Relaxed structures from a DFT study of one H2O molecule in amorphous As2Se3

They can include metastable forms, forms that only their symmetry keeps from distorting, and reference structures, such as a clean host or a free molecule. Many lattices were held, and may come from another functional. Learned potentials proposed many of the starting structures, and made any amorphous part.

A cell of the film with one added H2O (42 As, 2 H, 1 O and 63 Se atoms), relaxed in r2SCAN+rVV10:
108
Lattice="14.4986 0.0658 0.3982 0.066 14.5726 -0.5141 0.3982 -0.5143 14.3585" pbc="T T T"
Se 4.433 5.55 0.232
As 11.869 3.495 0.403
Se 7.699 3.3 0.53
Se 8.586 13.625 0.549
As 1.03 13.894 0.523
Se 12.485 7.047 0.891
As 0.068 5.857 0.977
Se 3.302 14.087 1.293
As 8.887 8.612 1.383
Se 0.378 11.685 1.383
Se 10.947 1.592 1.556
Se 2.694 3.311 1.584
Se 13.821 3.628 1.814
Se 10.188 10.545 1.812
Se 3.977 10.318 1.857
As 4.936 4.141 2.085
As 7.087 12.881 2.271
As 8.917 2.471 2.487
As 3.531 8.047 2.668
As 9.737 4.834 2.758
Se 1.175 8.55 2.784
Se 6.899 8.542 2.895
Se 5.966 0.431 3.222
Se 11.615 13.242 3.198
Se 0.178 6.482 3.31
As 5.453 10.501 3.733
Se 10.262 7.9 3.823
As 13.892 12.614 3.813
As 2.239 -0.06 3.941
As 2.185 3.708 3.94
Se 7.635 5.24 3.864
Se 4.078 5.19 4.176
Se 8.298 13.106 4.358
Se 11.253 4.582 4.606
As 8.165 7.495 4.739
Se 3.631 12.988 4.716
Se 13.156 10.543 4.795
Se 3.379 1.806 4.945
Se 4.298 8.756 4.915
As 10.974 11.635 4.919
Se 13.634 1.708 4.986
As 11.22 2.218 5.032
As 1.727 11.726 5.525
As 6.568 0.142 5.627
Se 7.72 2.251 5.767
Se 7.634 10.432 6.48
Se 11.212 13.316 6.681
Se 2.464 6.711 6.944
As 2.032 4.363 7.007
Se 0.741 13.391 7.027
As 6.016 12.003 7.226
As 13.737 2.141 7.352
Se 14.132 4.537 7.449
Se 11.006 6.72 7.385
Se 2.947 10.733 7.354
Se 11.354 2.451 7.465
Se 14.122 8.727 7.692
Se 8.035 4.923 7.784
Se 10.767 9.981 7.914
Se 7.579 13.762 7.973
As 8.049 2.537 8.147
Se 3.801 -0.06 8.328
As 7.799 8.945 8.431
As 12.15 11.902 8.381
As 0.873 7.171 8.696
As 2.397 12.762 8.678
Se 5.405 8.7 8.837
As 12.097 8.244 8.919
Se 5.862 2.526 9.121
As 10.022 5.324 9.082
Se 2.649 4.062 9.35
As 5.557 10.98 9.544
As 5.718 0.209 9.806
H 10.211 1.907 9.932
Se 2.19 8.642 10.086
Se 7.856 10.644 10.139
As 0.714 3.062 10.286
Se 11.055 12.85 10.326
H 10.928 0.646 10.476
O 10.815 1.608 10.63
Se 9.167 7.061 10.596
Se 14.223 10.971 10.639
Se 1.562 0.851 10.918
Se 4.811 5.819 11.036
As 13.272 13.105 11.345
Se 8.565 3.867 11.648
As 2.763 6.912 11.706
As 4.105 13.613 11.687
Se 12.042 5.132 11.801
Se 8.261 0.306 12.191
As 6.024 7.571 12.203
Se 1.296 3.87 12.485
As 9.791 5.752 12.529
Se 11.968 8.789 12.6
Se 2.003 12.72 12.633
Se 5.952 12.495 12.78
As 13.354 6.831 12.903
As 13.965 10.178 12.915
Se 4.604 1.209 13.046
Se 13.076 1.497 13.007
As 9.542 2.162 13.041
Se 3.941 8.529 13.055
As 0.918 1.549 13.17
Se 12.965 12.278 13.599
As 6.647 0.139 14.011
Se 7.976 9.454 14.045
As 9.835 10.969 14.036
Se 6.818 6.273 14.107

A cell of the film with one added H2O (42 As, 2 H, 1 O and 63 Se atoms), relaxed in r2SCAN+rVV10:
108
Lattice="14.4986 0.0658 0.3982 0.066 14.5726 -0.5141 0.3982 -0.5143 14.3585" pbc="T T T"
Se 4.431 5.462 0.081
As 11.819 3.484 0.445
As 0.964 13.886 0.508
Se 7.757 3.211 0.597
Se 8.529 13.601 0.569
Se 12.454 7.092 0.91
Se 0.332 11.665 1.341
Se 3.24 14.08 1.276
As 14.533 5.957 1.358
As 8.818 8.545 1.362
Se 2.626 3.262 1.479
Se 11.025 1.561 1.668
Se 13.783 3.667 1.814
Se 3.957 10.344 1.834
Se 10.089 10.494 1.837
As 4.874 4.065 1.959
As 7.047 12.867 2.304
As 8.953 2.361 2.578
As 3.461 8.071 2.599
Se 1.111 8.586 2.751
As 9.742 4.73 2.899
Se 6.828 8.438 2.861
Se 11.56 13.18 3.131
Se 5.903 0.412 3.236
Se 0.16 6.501 3.297
As 5.451 10.439 3.699
As 2.124 3.713 3.829
Se 10.19 7.829 3.833
As 13.837 12.585 3.775
As 2.174 -0.081 3.925
Se 7.59 5.15 3.892
Se 4.044 5.158 4.017
Se 8.269 13.129 4.381
As 8.089 7.424 4.735
Se 3.588 12.99 4.702
Se 11.21 4.498 4.792
Se 13.115 10.53 4.799
Se 3.271 1.82 4.919
Se 4.238 8.721 4.859
As 10.926 11.618 4.901
Se 13.623 1.659 5.073
As 11.229 2.143 5.274
As 1.682 11.754 5.528
As 6.47 0.087 5.651
Se 7.52 2.253 5.818
Se 7.618 10.358 6.472
Se 11.175 13.352 6.597
H 5.455 4.113 6.73
As 2.133 4.514 6.916
Se 2.454 6.878 7.016
Se 0.75 13.449 7.034
O 4.962 4.863 7.103
As 6.011 11.949 7.194
Se 14.221 4.654 7.343
Se 2.905 10.741 7.344
As 13.907 2.257 7.399
Se 10.993 6.795 7.431
Se 11.523 2.406 7.705
Se 8.218 4.77 7.821
Se 14.071 8.802 7.758
Se 7.61 13.686 7.918
H 5.39 5.063 7.951
Se 10.72 10.095 8.021
As 8.167 2.368 8.15
As 12.168 12.028 8.335
Se 3.863 -0.071 8.354
As 7.79 8.924 8.462
As 0.829 7.231 8.736
As 2.401 12.775 8.67
Se 5.385 8.686 8.828
As 12.046 8.334 8.986
As 10.187 5.28 9.111
Se 2.733 3.957 9.22
Se 6.095 2.417 9.38
As 5.526 10.964 9.526
As 5.794 0.072 9.846
Se 2.166 8.693 10.139
Se 7.821 10.643 10.146
Se 11.201 13.322 10.127
As 0.741 3.123 10.179
Se 14.1 11.046 10.6
Se 9.183 6.918 10.656
Se 1.516 0.893 10.85
Se 4.848 5.787 10.911
As 13.315 13.245 11.345
Se 8.821 3.66 11.633
As 2.827 6.911 11.657
As 4.053 13.554 11.672
Se 12.184 5.189 11.816
As 6.122 7.481 12.113
Se 8.264 0.169 12.221
Se 1.298 3.908 12.403
As 9.901 5.619 12.563
Se 11.913 8.834 12.627
Se 1.927 12.728 12.61
Se 5.863 12.431 12.825
As 13.382 6.945 12.948
As 13.866 10.296 12.898
Se 4.583 1.161 12.981
Se 13.003 1.548 12.976
Se 4.07 8.48 12.999
As 0.869 1.603 13.086
As 9.578 1.966 13.164
Se 12.817 12.369 13.563
As 6.591 0.066 14
Se 6.866 6.11 13.991
Se 7.896 9.41 14.056
As 9.756 10.929 14.061

A cell of the film with one added H2O (42 As, 2 H, 1 O and 63 Se atoms), relaxed in r2SCAN+rVV10:
108
Lattice="14.4986 0.0658 0.3982 0.066 14.5726 -0.5141 0.3982 -0.5143 14.3585" pbc="T T T"
O 0.957 8.511 -0.119
H 1.923 8.639 -0.126
Se 4.43 5.622 0.21
As 11.858 3.486 0.47
Se 8.545 13.615 0.53
As 0.963 13.869 0.516
Se 7.734 3.258 0.552
H 0.675 8.843 0.753
Se 12.488 6.996 0.888
As 0.069 5.828 1.024
As 8.822 8.58 1.294
Se 3.239 14.075 1.274
Se 0.311 11.662 1.381
Se 10.98 1.553 1.616
Se 2.668 3.34 1.562
Se 10.108 10.519 1.764
Se 13.791 3.608 1.891
As 4.905 4.16 2.038
Se 3.791 10.262 2.05
As 7.04 12.866 2.247
As 8.925 2.387 2.526
Se 6.851 8.456 2.819
As 9.752 4.741 2.854
As 3.445 7.969 2.867
Se 11.549 13.201 3.144
Se 5.926 0.421 3.189
Se 1.11 8.464 3.274
Se 10.235 7.843 3.739
As 5.475 10.402 3.744
Se 14.572 6.421 3.804
As 13.83 12.627 3.798
As 2.211 -0.062 3.937
As 2.171 3.679 3.936
Se 7.615 5.19 3.858
Se 4.08 5.137 4.193
Se 8.248 13.094 4.334
As 8.15 7.464 4.681
Se 3.62 13 4.703
Se 11.194 4.476 4.763
Se 3.381 1.793 4.92
Se 13.115 10.588 4.86
As 10.904 11.63 4.899
Se 4.446 8.635 5.021
Se 13.601 1.655 5.136
As 11.183 2.117 5.224
As 1.696 11.775 5.491
As 6.521 0.134 5.601
Se 7.66 2.247 5.751
Se 7.635 10.41 6.459
Se 11.094 13.348 6.619
Se 2.383 6.748 6.902
As 1.957 4.406 6.984
Se 0.731 13.462 6.983
As 6 11.976 7.185
Se 2.877 10.747 7.329
Se 10.982 6.827 7.359
As 13.736 2.166 7.483
Se 14.062 4.574 7.496
Se 11.346 2.373 7.67
Se 14.092 8.818 7.74
Se 8.082 4.876 7.791
Se 7.561 13.737 7.918
As 8.078 2.478 8.128
Se 10.738 10.103 8.055
Se 3.786 -0.051 8.322
As 12.183 12.046 8.319
As 7.804 8.952 8.434
As 2.353 12.779 8.65
As 0.853 7.234 8.705
Se 5.404 8.694 8.794
As 10.112 5.311 9.013
As 12.062 8.308 8.957
Se 5.908 2.497 9.161
Se 2.658 4.098 9.307
As 5.517 10.972 9.502
As 5.721 0.17 9.788
Se 2.249 8.691 10.031
Se 7.814 10.663 10.127
Se 11.256 13.375 10.107
As 0.739 3.127 10.297
Se 9.233 6.977 10.597
Se 14.117 11.055 10.558
Se 1.57 0.903 10.906
Se 4.931 5.794 10.889
As 13.356 13.244 11.345
Se 8.805 3.718 11.586
As 2.949 6.975 11.619
As 4.063 13.594 11.667
Se 12.197 5.17 11.767
As 6.256 7.467 12.049
Se 8.261 0.242 12.163
Se 1.34 3.913 12.501
As 9.938 5.657 12.495
Se 12.037 8.782 12.613
Se 1.953 12.718 12.621
Se 4.249 8.645 12.797
Se 5.896 12.466 12.776
As 13.474 6.863 12.935
As 13.95 10.295 12.867
Se 4.587 1.187 13.007
Se 13.062 1.546 13.011
As 9.57 2.032 13.119
As 0.917 1.589 13.154
Se 12.829 12.335 13.541
As 6.62 0.098 13.971
Se 6.899 6.154 14.016
Se 7.866 9.461 14.035
As 9.75 10.957 13.996

A cell of the film with one added H2O (42 As, 2 H, 1 O and 63 Se atoms), relaxed in r2SCAN+rVV10:
108
Lattice="14.4986 0.0658 0.3982 0.066 14.5726 -0.5141 0.3982 -0.5143 14.3585" pbc="T T T"
Se 4.387 5.442 0.042
As 11.758 3.472 0.346
Se 8.419 13.717 0.508
As 0.995 13.886 0.469
As 0.075 5.927 0.72
Se 12.488 7.103 0.701
Se 7.74 3.357 0.954
Se 3.3 14.058 1.184
Se 2.666 3.193 1.311
As 8.984 8.722 1.332
Se 0.396 11.68 1.349
Se 13.917 3.638 1.441
Se 11.027 1.618 1.695
Se 10.232 10.706 1.73
Se 4.156 10.324 1.788
As 4.745 4.166 2.029
As 7.214 12.971 2.437
As 3.625 8.032 2.519
Se 1.26 8.563 2.599
As 9.129 2.553 2.823
As 10.084 4.897 2.995
Se 7.128 8.499 2.979
Se 0.133 6.549 3.062
Se 5.906 0.443 3.224
Se 11.714 13.322 3.238
As 2.286 14.434 3.31
As 1.857 3.668 3.614
As 5.582 10.423 3.707
Se 10.603 8.064 3.756
As 13.957 12.572 3.829
Se 3.645 5.303 3.964
Se 8.139 5.344 4.339
Se 8.509 13.575 4.407
Se 11.963 4.589 4.489
Se 3.653 12.991 4.637
Se 13.954 1.536 4.725
Se 3.156 1.896 4.768
Se 4.323 8.692 4.796
Se 13.124 10.532 4.79
As 8.6 7.729 4.852
As 10.955 11.686 4.886
As 11.689 2.289 5.261
As 1.762 11.67 5.39
As 6.4 0.162 5.665
Se 6.8 2.514 5.918
H 9.201 4.005 5.957
Se 0.615 4.405 6.368
Se 7.647 10.515 6.47
O 9.813 3.592 6.608
Se 11.153 13.305 6.706
H 10.474 4.293 6.771
Se 0.693 13.264 6.893
As 14.666 2.069 6.972
As 2.906 4.525 7.083
Se 2.721 6.928 7.203
Se 2.996 10.711 7.242
As 6.05 12.116 7.169
Se 10.635 6.676 7.484
Se 12.37 2.441 7.593
Se 14.016 8.445 7.655
Se 10.758 9.957 7.948
Se 7.562 13.927 7.921
As 7.697 2.69 8.174
Se 7.342 5.095 8.239
Se 3.794 -0.058 8.26
As 12.122 11.927 8.406
As 7.831 9.105 8.487
As 2.378 12.727 8.543
As 0.83 6.945 8.693
As 11.988 8.124 8.922
Se 5.424 8.865 8.877
As 9.518 5.407 9.239
Se 2.71 4.093 9.481
As 5.579 11.147 9.525
Se 5.811 2.487 9.64
As 5.65 0.113 9.843
As 0.613 3.092 9.919
Se 7.883 10.864 10.129
Se 1.814 8.535 10.243
Se 11.03 13.043 10.245
Se 1.253 0.836 10.599
Se 14.119 10.991 10.601
Se 8.872 7.157 10.793
Se 4.694 6.016 11.066
As 13.189 13.138 11.366
As 3.921 13.531 11.553
Se 11.753 5.135 11.764
Se 8.374 3.876 11.929
As 2.576 6.877 11.857
Se 0.901 3.834 12.206
Se 8.147 0.412 12.348
As 5.802 7.777 12.316
Se 11.825 8.811 12.488
Se 1.852 12.681 12.562
As 9.6 5.818 12.688
As 13.199 6.83 12.68
Se 5.809 12.559 12.745
Se 4.357 1.177 12.827
Se 12.747 1.438 12.889
As 0.641 1.52 12.88
As 13.841 10.164 12.86
Se 3.659 8.579 13.186
As 9.387 2.238 13.351
Se 12.831 12.246 13.592
As 6.348 0.214 13.984
As 9.741 11.096 13.991
Se 7.935 9.504 14.109
Se 6.645 6.416 14.157

A cell of the film with one added H2O (42 As, 2 H, 1 O and 63 Se atoms), relaxed in r2SCAN+rVV10:
108
Lattice="14.4986 0.0658 0.3982 0.066 14.5726 -0.5141 0.3982 -0.5143 14.3585" pbc="T T T"
Se 4.583 5.401 0.082
As 11.811 3.462 0.49
Se 8.436 13.768 0.549
As 0.894 13.88 0.5
Se 7.751 3.159 0.569
Se 12.366 7.085 1.003
As 8.634 8.712 0.975
Se 3.17 14.072 1.268
Se 2.724 3.245 1.408
Se 0.201 11.678 1.357
As 14.465 6.008 1.452
Se 11.022 1.613 1.83
Se 13.8 3.674 1.804
Se 9.806 10.607 1.794
Se 3.526 10.46 1.898
As 4.952 4.06 2.026
Se 6.498 8.454 2.191
As 6.911 12.97 2.225
As 3.222 8.117 2.547
As 8.878 2.401 2.607
As 9.585 4.813 2.87
Se 0.905 8.585 2.958
Se 11.438 13.171 3.18
Se 5.863 0.531 3.254
As 5.386 10.371 3.412
As 2.2 14.419 3.432
Se 9.855 7.921 3.569
As 2.048 3.686 3.695
Se 14.53 6.515 3.809
As 13.735 12.625 3.798
Se 7.419 5.177 3.868
Se 3.94 5.167 3.999
As 7.666 7.624 4.304
Se 8.121 13.023 4.319
Se 4.271 8.666 4.715
Se 3.679 12.99 4.659
Se 13.607 1.723 4.811
Se 11.06 4.574 4.769
Se 3.124 1.817 4.92
Se 13.064 10.567 4.862
As 10.846 11.583 4.931
As 11.217 2.193 5.16
As 1.838 11.619 5.435
As 6.513 0.141 5.66
Se 7.752 2.199 5.864
O 8.571 7.089 6.49
Se 7.782 10.256 6.534
H 8.393 6.13 6.6
H 9.549 7.158 6.553
Se 11.052 13.28 6.671
Se 0.784 13.24 6.938
Se 2.7 6.708 7.023
As 2.474 4.314 7.055
As 6.108 11.816 7.108
As 14.036 2.058 7.159
Se 14.578 4.429 7.267
Se 3.033 10.626 7.281
Se 11.681 2.444 7.569
Se 11.561 6.512 7.589
Se 14.306 8.75 7.769
Se 7.61 13.646 7.822
Se 10.874 9.902 8.028
As 8.258 2.172 8.231
Se 8.257 4.596 8.242
Se 3.828 -0.149 8.315
As 12.144 11.964 8.352
As 7.987 8.99 8.643
As 2.429 12.637 8.605
As 1.046 7.125 8.719
Se 5.568 8.651 8.925
As 12.327 8.278 9.079
As 10.444 5.085 9.214
Se 6.108 2.303 9.308
Se 2.853 3.938 9.434
As 5.595 10.97 9.476
As 5.767 -0.031 9.775
Se 2.325 8.603 10.138
As 0.793 3.106 10.25
Se 7.882 10.84 10.177
Se 11.093 13.099 10.206
Se 14.115 10.977 10.618
Se 9.489 6.811 10.668
Se 5.015 5.717 10.828
Se 1.438 0.817 10.851
As 13.263 13.17 11.316
Se 9.073 3.477 11.615
As 3.983 13.503 11.632
As 3.036 6.831 11.663
Se 12.402 5.141 11.919
As 6.338 7.361 12.035
Se 8.193 0.127 12.172
Se 1.343 3.823 12.486
As 10.086 5.457 12.589
Se 1.864 12.703 12.603
Se 11.906 8.837 12.709
Se 4.501 1.143 12.842
As 13.88 10.275 12.935
Se 5.764 12.429 12.861
Se 12.981 1.491 13.045
Se 4.345 8.391 12.962
As 0.863 1.513 13.109
As 13.414 6.99 13.086
As 9.609 1.78 13.225
Se 8.005 9.619 13.567
Se 12.88 12.375 13.582
Se 7.077 5.869 13.845
As 6.493 0.085 13.938
As 9.778 11.181 13.996

A cell of the film (42 As and 63 Se atoms), relaxed in r2SCAN+rVV10:
105
Lattice="14.4986 0.0658 0.3982 0.066 14.5726 -0.5141 0.3982 -0.5143 14.3585" pbc="T T T"
Se 4.448 5.526 0.192
As 11.847 3.49 0.424
As 0.996 13.881 0.516
Se 7.751 3.263 0.569
Se 8.564 13.611 0.55
Se 12.469 7.065 0.89
Se 0.363 11.659 1.347
Se 3.269 14.09 1.283
As 14.549 5.94 1.37
As 8.825 8.572 1.352
Se 11.004 1.569 1.613
Se 2.682 3.306 1.553
Se 13.795 3.65 1.823
Se 3.967 10.315 1.842
Se 10.12 10.503 1.83
As 4.923 4.117 2.053
As 7.057 12.879 2.269
As 8.954 2.404 2.538
As 3.483 8.056 2.658
Se 1.13 8.566 2.783
As 9.77 4.764 2.866
Se 6.854 8.468 2.882
Se 11.587 13.188 3.141
Se 5.948 0.434 3.214
Se 0.162 6.485 3.308
As 5.463 10.466 3.705
Se 10.239 7.854 3.819
As 13.867 12.588 3.775
As 2.216 -0.07 3.939
As 2.174 3.705 3.911
Se 7.626 5.192 3.869
Se 4.076 5.17 4.148
Se 8.267 13.091 4.357
As 8.148 7.456 4.736
Se 3.634 12.984 4.696
Se 11.219 4.499 4.769
Se 13.141 10.536 4.8
Se 3.345 1.806 4.939
Se 4.265 8.759 4.901
As 10.95 11.619 4.903
Se 13.617 1.662 5.103
As 11.204 2.139 5.226
As 1.727 11.734 5.505
As 6.538 0.128 5.628
Se 7.668 2.245 5.767
Se 7.632 10.398 6.486
Se 11.179 13.343 6.614
As 1.995 4.452 6.946
Se 2.419 6.798 6.924
Se 0.751 13.431 6.983
As 6.01 11.975 7.203
As 13.791 2.195 7.442
Se 14.099 4.606 7.44
Se 10.969 6.824 7.392
Se 2.917 10.741 7.353
Se 11.401 2.386 7.67
Se 14.088 8.806 7.741
Se 8.081 4.876 7.792
Se 7.581 13.737 7.925
As 8.098 2.481 8.139
Se 10.744 10.102 8.05
Se 3.812 -0.056 8.323
As 12.2 12.029 8.343
As 7.808 8.961 8.473
As 0.857 7.233 8.711
As 2.375 12.781 8.657
Se 5.408 8.702 8.853
As 12.063 8.312 8.969
As 10.081 5.33 9.051
Se 5.932 2.494 9.179
Se 2.675 4.082 9.268
As 5.534 10.989 9.533
As 5.741 0.168 9.798
Se 2.202 8.684 10.095
Se 11.252 13.344 10.132
As 0.747 3.11 10.238
Se 7.831 10.685 10.153
Se 9.169 6.987 10.63
Se 14.123 11.028 10.603
Se 1.582 0.898 10.881
Se 4.837 5.805 10.966
As 13.36 13.232 11.353
Se 8.768 3.722 11.609
As 2.809 6.919 11.668
As 4.078 13.595 11.672
Se 12.152 5.19 11.773
Se 8.271 0.238 12.182
As 6.086 7.521 12.15
Se 1.303 3.907 12.45
As 9.882 5.667 12.523
Se 11.93 8.818 12.617
Se 1.968 12.726 12.617
Se 5.902 12.47 12.801
As 13.385 6.914 12.923
As 13.887 10.273 12.898
Se 4.598 1.192 13.015
Se 13.04 1.537 12.971
Se 4.022 8.502 13.024
As 0.899 1.59 13.116
As 9.572 2.04 13.123
Se 12.852 12.353 13.566
As 6.625 0.104 13.986
Se 6.869 6.172 14.034
Se 7.923 9.436 14.049
As 9.795 10.945 14.052

A cell of the film with one added H2O (42 As, 2 H, 1 O and 63 Se atoms), relaxed in r2SCAN+rVV10:
108
Lattice="14.1079 -0.1771 -0.0477 -0.1862 14.6482 0.2747 -0.0532 0.2652 14.6009" pbc="T T T"
H 6.836 3.729 0.422
As 3.055 11.685 0.438
As 9.644 6.197 0.775
Se 4.726 9.966 0.763
Se 0.151 6.237 0.9
As 10.627 12.505 0.946
Se 2.379 7.029 0.984
Se 8.674 0.531 1.248
H 7.454 2.577 1.256
O 6.871 3.362 1.322
Se 2.512 0.43 1.448
As 12.425 0.704 1.534
As 4.532 1.856 1.519
Se 12.377 11.085 1.766
Se 10.386 8.177 1.901
Se 6.343 6.407 1.992
Se 3.604 4.029 2.078
As 0.117 12.871 2.056
Se 5.436 13.423 2.13
Se 8.659 11.518 2.16
Se 1.666 11.008 2.31
As 10.399 1.47 2.775
Se 13.563 2.436 2.765
As 6.972 8.425 3.139
As 7.645 13.663 3.153
As 12.027 7.414 3.545
As 7.616 5.148 3.671
Se 11.115 5.192 3.696
Se 4.8 9.443 3.83
As 1.047 1.195 3.974
As 4.078 13.489 4.142
Se 4.198 1.26 4.447
Se -0.127 13.62 4.362
Se 3.202 6.716 4.614
Se 10.216 14.396 4.677
As 6.536 1.72 5.077
As 1.904 4.698 5.066
Se 7.52 7.122 5.083
Se 6.082 4.099 5.231
Se 13.903 10.242 5.163
Se 10.914 8.653 5.309
As 12.237 4.444 5.728
Se 5.785 12.861 5.719
Se 0.054 6.075 5.888
As 2.086 10.58 5.998
Se 9.452 2.684 6.082
Se 5.172 9.337 6.127
Se 0.166 1.806 6.181
As 12.955 8.611 6.628
As 10.908 0.912 6.775
As 3.809 7.427 6.843
Se 3.043 4.089 7.072
Se 11.037 5.747 7.379
As 10.986 11.578 7.391
As 4.565 14.109 7.425
Se 6.34 1.293 7.467
As 2.169 1.848 7.496
Se 8.637 10.877 7.51
Se 1.677 12.43 7.54
Se 1.988 8.856 7.667
As 9.719 3.906 8.208
Se 9.108 14.243 8.283
Se 12.117 9.829 8.556
Se 6.55 8.38 8.675
As 8.953 8.806 8.682
As 13.769 4.031 8.94
Se 11.325 2.374 9.074
Se 5.113 12.593 9.229
Se 12.733 14.059 9.443
Se 1.165 6.152 9.493
As 2.84 11.758 9.535
As 10.642 12.808 9.491
Se 1.141 2.336 9.597
Se 6.202 4.418 10.262
Se 3.932 7.346 10.488
Se 9.417 6.169 10.563
Se 1.984 13.765 10.635
Se 6.444 0.747 10.822
As 8.563 1.962 10.864
Se 9.006 9.826 10.895
As 6.2 8.072 11.01
As 13.901 12.648 11.003
Se 12.798 4.334 11.121
As 4.171 5.114 11.413
As 7.534 13.429 11.606
As 0.619 5.908 11.792
Se 13.758 7.921 11.918
Se 5.556 10.24 11.864
As 7.657 5.313 11.983
As 10.093 7.988 12.08
Se 9.498 14.733 12.143
As 13.171 1.274 12.313
Se 8.644 3.305 12.887
Se 1.135 2.496 13.048
Se 1.98 10.674 13.225
Se 13.402 13.596 13.216
As 3.858 9.149 13.284
As 2.58 0.669 13.584
Se 4.51 2.102 13.633
Se 5.101 5.777 13.57
Se 9.933 11.544 13.555
Se 8.38 7.858 13.789
Se 6.54 13.247 13.819
Se 11.516 5.873 14.01
Se 11.726 2.048 14.119
As 12.878 7.882 14.151
As 7.622 11.195 14.425
As 2.923 5.172 14.56

A cell of the film with one added H2O (42 As, 2 H, 1 O and 63 Se atoms), relaxed in r2SCAN+rVV10:
108
Lattice="14.1079 -0.1771 -0.0477 -0.1862 14.6482 0.2747 -0.0532 0.2652 14.6009" pbc="T T T"
As 3.077 11.668 0.425
Se 4.717 9.904 0.655
As 10.687 12.583 0.728
As 9.68 6.164 0.878
Se 0.129 6.186 0.99
Se 2.369 6.948 1.08
Se 2.603 0.409 1.429
Se 8.54 0.615 1.374
As 4.642 1.752 1.422
As 12.384 0.715 1.519
Se 12.375 11.182 1.727
Se 10.458 8.165 1.949
Se 8.772 11.504 1.884
Se 6.295 6.361 1.952
As 0.165 12.903 2.023
Se 3.828 3.947 2.074
Se 5.513 13.276 2.12
Se 1.688 11.028 2.316
Se 13.568 2.443 2.715
As 10.36 1.475 2.796
As 6.996 8.437 3.011
As 7.739 13.511 3.114
As 7.606 5.144 3.626
As 12.073 7.397 3.622
Se 11.137 5.192 3.746
Se 4.831 9.426 3.763
As 1.075 1.243 3.938
As 4.191 13.424 4.148
Se -0.079 13.659 4.324
Se 4.277 1.212 4.37
H 9.093 10.214 4.502
Se 3.145 6.766 4.576
O 8.155 10.444 4.619
Se 10.24 14.369 4.664
Se 7.654 7.169 4.943
As 1.847 4.752 5.026
As 6.591 1.751 5.062
Se 6.097 4.122 5.225
Se 13.899 10.299 5.227
Se 10.97 8.587 5.442
H 8.061 10.515 5.593
As 12.211 4.452 5.804
Se 5.908 12.902 5.751
Se 0.025 6.096 5.974
As 2.108 10.641 6.002
Se 0.161 1.829 6.139
Se 9.483 2.669 6.055
Se 5.194 9.323 6.058
As 10.925 0.886 6.748
As 13.037 8.658 6.73
As 3.806 7.447 6.801
Se 3.063 4.097 6.968
Se 10.949 5.737 7.426
As 4.618 14.169 7.397
Se 6.363 1.365 7.452
As 2.158 1.889 7.465
As 10.948 11.559 7.517
Se 1.725 12.5 7.538
Se 2.052 8.933 7.686
Se 8.583 10.924 7.846
As 9.679 3.838 8.221
Se 9.125 14.241 8.294
Se 6.544 8.255 8.652
Se 12.13 9.836 8.664
As 8.932 8.725 8.772
As 13.676 4.053 8.918
Se 11.314 2.336 9.067
Se 5.145 12.731 9.27
Se 1.004 6.243 9.429
Se 12.766 14.095 9.44
As 2.884 11.841 9.542
Se 1.126 2.415 9.553
As 10.67 12.867 9.566
Se 6.145 4.389 10.331
Se 3.841 7.263 10.388
Se 1.997 13.835 10.639
Se 9.334 5.99 10.689
Se 6.586 0.896 10.785
As 6.085 8.018 10.978
Se 8.937 9.659 10.998
As -0.178 12.85 11.041
Se 12.78 4.318 11.14
As 8.627 2.157 11.193
As 4.058 5.066 11.395
As 7.645 13.547 11.532
As 0.619 5.892 11.749
Se 5.386 10.206 11.723
Se 9.723 0.18 12.035
Se 13.77 7.895 11.997
As 7.494 5.329 12.126
As 10.09 7.827 12.137
As 13.158 1.278 12.302
Se 1.141 2.464 13.031
As 3.735 9.139 13.205
Se 1.895 10.714 13.239
Se 13.38 13.594 13.21
Se 8.294 3.358 13.28
Se 10.014 11.561 13.355
Se 4.525 2.018 13.545
Se 4.957 5.79 13.537
As 2.567 0.624 13.554
Se 6.554 13.23 13.682
Se 8.407 7.788 13.868
Se 11.728 2.09 14.104
Se 11.527 5.827 14.086
As 12.889 7.841 14.228
As 7.702 11.201 14.211
As 2.887 5.1 14.64
